{"formula": "Ga2TeSe4", "sg": "I4/m, no. 87", "xc": "r2SCAN+rVV10", "remark": "without LO-TO splitting", "highest zone-center phonon [cm-1]": 289}
{"formula": "Co20Mn3B6", "sg": "Fm-3m, no. 225", "xc": "r²SCAN", "remark": "without LO-TO splitting", "highest zone-center phonon [cm-1]": 571}